BaBi₂Na₄Te (P4/mmm); r2SCAN+rVV10; E_form: -0.83 eV per atom
Ge₃Y (Cmcm); r2SCAN+rVV10; E_form: -0.32 eV per atom
Na₂O₆TeTi (R3); HSE06; E_form: -1.99 eV per atom
Au₂Sn (Pnma); r²SCAN; E_form: -0.06 eV per atom
B₂F₇Rb (Imm2); r2SCAN+rVV10; E_form: -3.14 eV per atom
F₆GeHg₃ (P2/m); rev-vdW-DF2; E_form: -1.76 eV per atom
Ru2P (Pnma); r²SCAN; E_form: -0.44 eV per atom
Tc2AlSi (Fm-3m); PBE; E_form: -0.33 eV per atom
BiTaSe2 (P-6m2); r2SCAN+rVV10; E_form: -0.67 eV per atom
F₆GeIn (R-3); r2SCAN+rVV10; E_form: -2.58 eV per atom
AgCdVO4 (I-4); r²SCAN; E_form: -1.66 eV per atom
BaFO₃V (Pnma); r²SCAN; E_form: -3.14 eV per atom